Compound; Symmetry; Case; Method; Remark; Density of states within about 0.2 eV of the Fermi level [states/eV per atom]
SrNi2In2; -; (001)-oriented slab, ~10 Å thick, indexed on the ordered crystal's axes, outermost In replaced by Sn; DFT-r2SCAN; doubtful; 0.662
CaMnRhP2; I-4m2; -; PBEsol+SOC; -; 0.432
Ti4C; R-3m; (10-11) face, film thickness 5.1 Å; DFT-HSE06; -; 0.573
BaRh2GeP; -; (100)-oriented slab, approx. thickness 8 Å, Ru instead of the outermost Rh; DFT-HSE06; -; 0.304